crystal  case  theory  remark  result
silanol-terminated SiO₂ (α-cristobalite, (101) face) with 4.9 single ≡Si–OH sites per nm²  C atom (in a molecule with no bond to the surface; bonded to O and 2 C; one of 4 alike) of intact adsorbed Pd(acac)2, coverage 0.61 per nm²  r²SCAN on r²SCAN+rVV10 geometries  -  Bader charge of C (ground state) 0.67 e; Bader charge of C (with the core hole, counting its charge) -0.37 e; adsorbate's gain of Bader electrons with the core hole (which overstates the charge transfer) 0.08
fluorinated (001) surface of monoclinic HfO₂ with a bridging F coverage of 7.6 nm⁻²  N atom (bonded to 3 F, and to Hf of the surface) of intact adsorbed NF3, coverage 0.95 per nm²  r²SCAN on r²SCAN+rVV10 geometries  one of several forms of this termination; the surface is metastable, as it has a lower form; at best metastable, as a reacted form is lower  Bader charge of N (ground state) 0.85 e
H scission step BH₂OC(CH₃)(CHC(CH₃)(O))* → BHOC(CH₃)(CHC(CH₃)(O))* + H* on the (10-15) facet of Ru  -  optB88-vdW//rev-vdW-DF2  the same calculation in rev-vdW-DF2 missed its lab check; a lower, chelated state may have been missed  activation barrier from the adsorbed reactant 0.09 eV